First-principles data

At the r2SCAN level, MnCu3Fe2Ge6 in C2/m shows a formation enthalpy of 0.11 eV/atom. According to PET-MAD-S 1.6 (machine-learned potential), orthorhombic NbZrTi2As2 in Cmcm, No. 63 has a Hill shear modulus of 61.47 GPa, a VRH-averaged elastic modulus E of 159.3 GPa, a highest Gamma-point phonon wavenumber of the calculated cell of 349.7 1/cm, a νH of 0.296, a polycrystalline longitudinal sound velocity of 5.510 km/s and an isotropic aggregate VS of 2.966 km/s. At the HSE12s level, a (11-20) slab of rhombohedral Hf2ZrN2 in R3m, No. 160 (9.6 Å slab) shows a D(E) averaged from about 0.2 eV below to about 0.2 eV above EF of 0.443 states/eV per atom. At the PET-OMAD-S (machine-learned potential) level, tetragonal PdAg2 in I4/mmm, No. 139 shows a V/N of 15.8 Å3/atom. At the rev-vdW-DF2 level, a (100) slab of tetragonal TiPd2Sn in I4/mmm, No. 139 (6.4 Å slab) shows a calculated electronic band gap of 0.00 eV. At the HSEsol level, the (10-10) surface of GaAl2P3 in P31m (5.8 Å film) shows an ionization energy of 6.25 eV. At the r2SCAN level, orthorhombic HfSnO4 in Pnc2, No. 30 shows a calculated electronic band gap of 3.76 eV. At the r2SCAN level, SrBiCuS2Te in Cmcm shows a V/N of 26.7 Å3/atom. According to PBEsol+DMFT, aluminum substituting for silicon (9-fold site) in rhombohedral ScRh3Si7 in R-3c, No. 167 (on 1 of 28 sublattice sites) has a largest paramagnetic-state d-shell local moment at long times of 0.035 μB and a maximum instantaneous local moment of a d shell of 1.150 μB. According to HSE06+D3(BJ), bismuth substituting for selenium (site 5 of 6) in triclinic ordered WSe1.5Te0.5 in P1, No. 1 (on 1 of 12 sublattice sites) has a ΔE_sub of 2.64 eV. At the HSE06 level, the (100) surface of LaRuIrP2 in P4/nmm (8.4 Å film) shows an E_vac − EF of 3.84 eV. According to HSE06, Ga substituting for Hg (next to 3 S and 1 Te) in Cd2Hg2S3Te in Pm (1 in 8) (remark: doubtful: it includes the strain energy of another functional's geometry) has a ΔE_sub of -0.04 eV.